{"compound": "fluorinated (110) face of rutile-phase SnO2 carrying 9.3 fluorine atoms per square nanometer", "system": "reaction Sn(acnac)3* + F* → Sn vacancy + SnF(acnac)3(g) (acnac = 4-iminopent-2-en-2-olate) at a top Sn atom (originally bonded to 5 O and 1 F), 1.29 nm² cell", "method": "ωB97M-V//r2SCAN+rVV10", "remark": "not checked against measurements; a state may be metastable; crowded by its periodic images; sensitive to the slab's thickness", "energy to desorb the etch product [eV]": 4.30}
{"compound": "amorphous Al2O3 on amorphous SiO2", "system": "O atom (bonded to 3 Al at 1.81 to 1.88 Å; 1.8 Å from the defect's centre; 3.6 Å into the amorphous Al2O3 from the interface) at an O vacancy (charge +2; 5.2 Å into the amorphous Al2O3 from the interface) in a stack", "method": "HSE06", "remark": "one small model of the interface; includes a wider rearrangement of the stack", "q_IAO(O) in the ground state [e]": -0.88}
{"compound": "amorphous Ga-Zn oxide (Ga:Zn = 1:2)", "system": "O atom (bonded to 1 Ga and 2 Zn; to 2 Ga and 2 Zn without the defect; 1.92 Å from the defect) at an O vacancy (charge +2; the missing O was bonded to 1 Ga and 3 Zn; nearest metals Zn at 2.3 Å, Zn at 2.4 Å, Zn at 2.7 Å, Ga at 3.0 Å and Ga at 3.5 Å)", "method": "LAK on r2SCAN geometries", "remark": "such values missed their lab check; a learned potential made the glass", "oxygen-17 quadrupolar coupling C_Q [MHz]": 4.54}
{"compound": "(0001) face of beta-Si3N4 bearing 6.0 NH2 and 6.0 NH species per square nanometre", "system": "O atom (in a molecule with no bond to the surface; bonded to H and C; donating an H bond to O) of intact adsorbed 2,2,6,6-tetramethyl-3,5-heptanedione (enol), coverage 0.67 per nm²", "method": "HSE06 ΔSCF on r2SCAN+rVV10 geometries", "remark": "not checked against measurements", "core-level O 1s binding-energy shift (relative to O bonded to H and C in gaseous Hthd) [eV]": -0.65}
{"compound": "AlH2F + BH3 → AlH3 + BH2F (gas-phase ligand exchange)", "method": "ωB97M-V//ωB97X-D3(BJ)", "remark": "not checked against measurements", "molar reaction enthalpy ΔrH at T = 298 K [kJ/mol]": 38.2, "reaction free energy ΔG at 100 °C and 1 bar [kJ/mol]": 38.0, "reaction free energy ΔG at 200 °C and 1 bar [kJ/mol]": 38.0, "reaction free energy ΔG at 300 °C and 1 bar [kJ/mol]": 38.2, "reaction free energy ΔG at 400 °C and 1 bar [kJ/mol]": 38.3}
{"compound": "hafnium(III) nitride", "space_group": "Fm-3m, No. 225", "system": "Rh-on-Hf substitution", "method": "optB86b-vdW on r2SCAN geometries", "remark": "not checked against measurements", "Rh impurity formation energy, referenced to bulk Rh and bulk Hf [eV]": 3.90}
{"compound": "α-quartz SiO2(0001) slab terminated with 9.7 fluorine atoms per nm²", "system": "etch step (*O)SiF3 + ClF3(g) → *OClF2 + SiF4(g) (ClF3 breaking the last Si-O back bond; once the site has reacted with 1 HF), 1.44 nm² cell", "method": "HSE06-D3(BJ)//r2SCAN+rVV10", "remark": "r2SCAN+rVV10 missed its lab check on barriers; a higher saddle may lie on the way; a lower path may exist; the saddle covers only a later part of the step; the saddle covers only part of the step", "energy barrier for the back reaction from the adsorbed product complex [eV]": 1.84}
{"compound": "the reaction Co(tmeda)Cl2* → Co(tmeda)Cl* + Cl* on Co/Si-terminated CoSi(100) precovered with 2.6 N(CH3)2 per nm²", "system": "1.56 nm² cell, tmeda: tetramethylethylenediamine", "method": "harmonic transition-state theory on optB88-vdW//rev-vdW-DF2", "remark": "the same calculation in rev-vdW-DF2 missed its lab check on clean surfaces' barriers; any barrier to entering the layer is left out; no saddle was found on the path; may be too fast, as any rise to the separated fragments isn't counted", "log10 of the reactive sticking coefficient at 300 °C, neglecting site blocking by the layer": 0.0}
{"compound": "reaction Ru(C6H6)(tmm)* → Ru(cyclo[CCHCHCHCHCH])(tmm)* + H* on Ru(0001) precovered with 10.1 O per nm²", "system": "1.59 nm² cell, tmm: trimethylenemethane", "method": "r2SCAN+rVV10//rev-vdW-DF2", "remark": "the same calculation in rev-vdW-DF2 missed its lab check on clean surfaces' barriers; any barrier to entering the layer is left out", "transition-state level on the energy profile, with the gas-phase reactant as zero [eV]": -0.38}
{"compound": "amorphous gallium zinc oxide with an atomic Ga:Zn ratio of 5:1", "system": "O atom (bonded to 3 Ga; 3.05 Å from the defect) at an O vacancy holding two H (charge +2; as one H on metal and a hydroxyl; the missing O was bonded to 2 Ga and 1 Zn; nearest metals Ga at 1.8 Å, Ga at 2.1 Å, Zn at 2.5 Å, Ga at 2.9 Å and Ga at 3.1 Å)", "method": "r²SCAN", "remark": "such values missed their lab check; a learned potential made the glass", "oxygen-17 quadrupolar coupling C_Q [MHz]": 6.19, "EFG asymmetry parameter η": 0.22}
{"compound": "glassy InGaZnO4", "system": "O atom (neighbours Ga at 1.82 Å (which has 4 O), Ga at 1.86 Å (4 O), In at 2.23 Å (6 O); 2.54 Å from the defect) at an O vacancy with one H 2.3 Å away (charge +1; as H on metal; the missing O was bonded to 1 In, 1 Ga and 2 Zn; the metals nearest to the vacant site are Ga at 2.0 Å, Zn at 2.2 Å, Zn at 2.4 Å, In at 3.0 Å and Ga at 3.1 Å)", "method": "HSE06 on r2SCAN geometries", "remark": "such values missed their lab check; a learned potential made the glass", "oxygen-17 quadrupolar coupling C_Q [MHz]": 5.40, "EFG asymmetry parameter η": 0.54}
{"compound": "germanium", "system": "substitutional Cu dopant, at the measured lattice, charge 0, spin 1/2, about Cs symmetry, nucleus: Ge with 4 Ge at 2.45 to 2.46 Å, 6.17 Å from the atom with the most spin, mean of 2 alike", "method": "PBEsol on HSE06 geometries", "remark": "probably depends on the cell's size; sensitive to the k-mesh", "spin-up minus spin-down electron count in the atom's Voronoi cell [electrons]": 0.025}
{"compound": "reaction Ti(CH3)2Cp2(g) + 3/2 SiH3Cl(g) → TiSi(s) + 16/7 CpH(g) + 1/2 SiHCl3(g) + 2 H2(g) + 4/7 CH4(g)", "method": "RPBE//rev-vdW-DF2", "remark": "this method missed its lab check, putting depositions too far uphill", "electronic contribution to the reaction energy [eV]": 0.00, "free energy of reaction, ΔGr, at 200 °C and a partial pressure of 1 bar for each gas [eV]": -1.88, "free energy of reaction, ΔGr, at 300 °C and a partial pressure of 1 bar for each gas [eV]": -2.23, "free energy of reaction, ΔGr, at 400 °C and a partial pressure of 1 bar for each gas [eV]": -2.58}
{"compound": "amorphous gallium zinc oxide with an atomic Ga:Zn ratio of 2:1", "system": "Ga atom (bonded to 5 O; 2.48 Å from the defect) at interstitial H (charge +1; as a hydroxyl; nearest metals Ga at 2.5 Å, Ga at 2.6 Å, Ga at 2.7 Å, Zn at 2.9 Å and Ga at 2.9 Å)", "method": "r²SCAN", "remark": "such values missed their lab check; a learned potential made the glass; includes a lasting rearrangement of the glass", "gallium-71 quadrupolar coupling C_Q [MHz]": 10.7, "EFG asymmetry parameter η": 0.80}
{"compound": "Ru(0001)/a-SiO2/Ru(0001) MIM structure with 1.1 added oxygen atoms per nm²", "system": "N on O's site (4.4 Å into the amorphous SiO2 from the electrode's outer plane; nearest its centre are N at 0.0 Å, Si at 1.7 Å and Si at 1.7 Å) in a stack", "method": "PBEsol on r2SCAN geometries", "remark": "atoms' shifts narrowly missed their lab check; one small model of the interface", "defect-induced initial-state O 1s core-level shift for one atom 4.0 Å from the defect center [eV]": -0.62, "defect-induced initial-state Si 2p core-level shift for one atom 4.1 Å from the defect center [eV]": -0.56}
{"compound": "cubic scandium sesquioxide", "system": "F-on-O substitution neighboring a Sc vacancy, in its lowest form at each charge", "method": "HSE06", "remark": "not checked against measurements", "relaxation volume (charge state -2, electron reservoir at the VBM) [Å3]": 7.9, "relaxation volume at charge -2, Fermi level at the bottom of the conduction band [Å3]": 5.3, "lower bound over defect orientations of the formation energy change per unit tensile biaxial strain in the (001) plane, charge -2, Fermi level at VBM [meV/%]": -118, "(dE_f/dε_∥)_max over orientations, (001) biaxial strain, tension positive, q = -2, EF = E_VBM [meV/%]": -84, "lowest slope of formation energy vs. tensile strain among defect orientations, uniaxial stress along [110], charge -2, Fermi level at the valence band maximum [meV/%]": -70, "max. dE_f/dε over orientations (uniaxial stress ∥ [110], tensile ε > 0, q = -2, EF = E_VBM) [meV/%]": 4}